We ran r2SCAN on Ca3Zn2Ga in P-3m1 and found that its calculated band gap is 0.0 eV.

We ran r2SCAN on TaMnIrPt in Pmmm and found that its interband ε2 (3 eV) is 25 and its interband ε2 (5 eV) is 11.

When Sc$_{3}$TiTa$_{3}$N$_{8}$ in R-3m is calculated with r2SCAN, the mean Bader charge (Sc) is 1.82 e, the mean Bader charge (Ti) is 1.98 e, the mean Bader charge (Ta) is 2.28 e and the mean Bader charge (N) is -1.79 e.

We ran r2SCAN on CeRhAsN in P4/nmm and found that its nearest neighbours (Ce–N) is 2.29 Å and its nearest neighbours (Rh–As) is 2.44 Å.